First-principles data

formula, space group, case, theory, remark, average DOS within approximately ±0.2 eV of the Fermi level [states/eV per atom]
PdNiGe₂ (010) surface, #11, 5.2 Å slab, rev-vdW-DF2, doubtful, 0.426
Ag₃Sn, -, "thin (100)-oriented layer, around 7 angstroms thick, outermost silver swapped out for copper", WC, doubtful, 0.402
FeCo (010) surface, #65, 8.1 Å slab, GGA-PBE, doubtful, 0.966
CaYAgGe, #12, -, rev-vdW-DF2, -, 0.620
Mo₅As₄ (110) surface, #87, 6.8 Å slab, GGA-PBEsol, -, 0.887
V₂MoRu (110) surface, #225, 4.2 Å slab, GGA-PBEsol, -, 1.051
δ-Pd2Al3, P-3m1, "(0001) surface, 15.7 Å film", GGA-PBE, -, 0.242
ordered Zr₀.₅Ti₀.₅Te₂, #10, -, PBE+D3(BJ), "doubtful: the k-mesh, or the interpolation on it, may be too coarse", 0.348